Calculated properties

Q: What does r²SCAN give for Ba2MgCu3As4 (space group P-4m2)?
A: The ΔHf is -0.73 eV per atom.

Q: What does r²SCAN give for Nd1 O2 Se1 Sm1 (space group #156)?
A: The ΔHf is -3.33 eV per atom.